First-principles data

Compound  Functional  Shortest adatom–W bond length at the saddle point of the hop with the lowest activation energy [Å]  Saddle-point height over the outermost atom of the clean surface, lowest-energy hopping path [Å]  q_Bader(TS), lowest-barrier hop [e]  Absolute value of the Hirshfeld-projected spin moment on the adatom, easiest-hop TS [Bohr magnetons]
Pd monomer on W(110)  r2SCAN+rVV10  2.50  2.05  -0.47  0.00